intermetallic WIr$_4$Al$_5$ (P4/mmm) | MACE-MPA-0 (machine-learned potential) | compression modulus 248 GPa